Simulation summary

Formula	Case	Theory	Remark	Result
oxidation of the Si–Ge bond in Si(GeH3)(OH)2-GeH3 (a cluster model of SiGe) by aqueous H2O2 in the presence of HF	multi-step oxidation pathway, 3 extra explicit waters, 1 mol L⁻¹ pre-associated etchant	ωB97M-V/SMD//B3LYP-D4	this method missed its lab check	electronic energy of the reactant complex relative to the separated reactants -47.4 kJ/mol; electronic energy of the first transition state relative to the separated reactants (Si-O forms and 3 H transfers) 23.7 kJ/mol; electronic energy of the intermediate relative to the separated reactants (adduct) -5.6 kJ/mol; electronic energy of the second transition state relative to the separated reactants (Ge-O forms, Si-Ge breaks, O-O breaks and H transfer) 40.4 kJ/mol; electronic energy of the product complex relative to the separated reactants -521.0 kJ/mol
the gas-phase dissociation SrCp → Sr + Cp	-	CCSD(T)//ωB97X-D3(BJ)	not checked against measurements	bond dissociation energy at 0 K 2.98 eV